First-principles data

At the r2SCAN meta-GGA level, a neutral missing Cu atom in Ga2CuTe4 (No. 121) (35 atoms per supercell, pure elements as reference) shows an E_f of 0.59 eV.

At the SCAN+rVV10 level, a neutral missing Sn atom (next to 6 S) in a sheet of ordered SnTe0.25S1.75 (36 atoms per supercell, pure elements as reference) (remark: doubtful: it includes the strain energy of another functional's geometry) shows an E_f of 3.97 eV.

According to optB88-vdW, a neutral Pd interstitial in Pd2LuSi2 (No. 139) (25 atoms per supercell, pure elements as reference) (remark: doubtful: it includes the strain energy of another functional's geometry) has an E_f of 1.68 eV.

At the DFT (PBEsol) level, a neutral Ni-on-Cu antisite defect in Al2CuNi2 (No. 160) (35 atoms per supercell, pure elements as reference) shows an E_f of -0.24 eV.

According to DFT (PBEsol), a neutral missing Ni atom in NiNa2O2 (No. 36) (30 atoms per supercell, pure elements as reference) has an E_f of 2.07 eV.

According to r2SCAN-L, a neutral missing Ta atom in TaZr3C2N2 (No. 166) (32 atoms per supercell, pure elements as reference) (remark: doubtful: it includes the strain energy of another functional's geometry) has an E_f of 5.47 eV.

According to DFT (PBEsol), a neutral missing Ga atom (site 7 of 7) in Ga7P3Sb4 (No. 8) (42 atoms per supercell, pure elements as reference) has an E_f of 1.13 eV.

At the r2SCAN+SOC level, a neutral Ti vacancy (site 3 of 3) in Ti3Ir4In (P4/mmm) (32-atom cell, from the pure elements) (remark: doubtful: it includes the strain energy of another functional's geometry) shows an E_f of 3.29 eV.

According to DFT (PBEsol), a neutral Pd-on-Ag antisite in PdAgF4 (P21/c) (24-atom cell, from the pure elements) has an E_f of 0.83 eV.

At the DFT-LDA level, a neutral missing S atom (next to 3 Mo and 1 Y) in Chevrel-phase Mo6YS8 (30 atoms per supercell, pure elements as reference) (remark: doubtful: it includes the strain energy of another functional's geometry) shows an E_f of 4.19 eV.

At the SOGGA level, a neutral Pt-on-Fe antisite defect (next to 4 Fe and 8 Pd) in Pd2PtFe3 (No. 47) (36 atoms per supercell, pure elements as reference) (remark: doubtful: it includes the strain energy of another functional's geometry) shows an E_f of -0.42 eV.

At the PET-OMAD-S (machine-learned potential) level, a neutral missing Zn atom in InZnPd2 (No. 123) (32 atoms per supercell, pure elements as reference) shows an E_f of 1.62 eV.